Calculated properties

Formula & Symmetry & System & Functional & Result \\
\hline
KGeCl$_3$ & P-1 & neutral V$_{\mathrm{Cl}}$ (4-fold site), 30 atoms per supercell & hybrid DFT (HSE06) & average outward breathing displacement of the defect's nearest neighbours 0.747 Å; maximum atomic displacement in the host lattice 0.758 Å \\
Pt$_2$Ni$_2$Cu$_2$Al$_9$ & P3m1 & neutral Ni$_{\mathrm{i}}$, 45 atoms per supercell & hybrid DFT (HSE06) & density of states N(E) averaged over approximately E$_F$ ± 0.4 eV 0.165 states/eV per atom \\